Computed values

Calculations on Sc$_2$Te$_3$ [R-3] with r²SCAN+rVV10 yield an energy offset between the first and second valence bands of 0.00 eV.
Calculations on Ag$_2$PbS$_4$Si [I222] with r²SCAN yield an energy offset between the first and second valence bands of 1.62 eV.
Calculations on Al$_2$Ca$_2$Hf$_2$O$_9$ [Pbcn] with r²SCAN yield an energy offset between the first and second valence bands of 0.00 eV.
With r²SCAN+rVV10, we obtain for AgH$_4$NS$_4$W [I-4] an energy offset between the first and second valence bands of 0.00 eV.
Calculations on F$_5$P [P6$_3$/mmc] with r²SCAN+rVV10 yield an energy offset between the first and second valence bands of 0.00 eV.
With r²SCAN, we obtain for RbCu3O2 [P-3m1] an energy offset between the first and second valence bands of 0.00 eV.
Calculations on CeNa$_2$SrTe$_4$ [P2/m] with r²SCAN+rVV10 yield an energy offset between the first and second valence bands of 0.00 eV.
With r²SCAN, we obtain for BaMgO$_8$S$_2$ [R-3] an energy offset between the first and second valence bands of 0.00 eV.